Simulation summary

Compound	Space group	System	Functional	Remark	Result
Ga1 Ge2 Sb1 Te5	P3m1	+2.4% biaxial strain parallel to (0001)	r2SCAN	doubtful: the k-mesh, or the interpolation on it, may be too coarse	near-Fermi-level density of states (DOS, window half-width ≈ 0.2 eV) 0.161 states/eV per atom
As1 Cu1 Ge1	F-43m	-	r2SCAN	-	near-Fermi-level density of states (DOS, window half-width ≈ 0.2 eV) 0.180 states/eV per atom; mean carrier speed at the Fermi energy 5.141 10⁵ m/s